DFT results

1. TaMo5 (P4/mmm): PBE computed band gap 0.00 eV
2. scheelite ZrGeO4 (001) surface, 10.7 Å slab: HSE06@PBE computed band gap 5.55 eV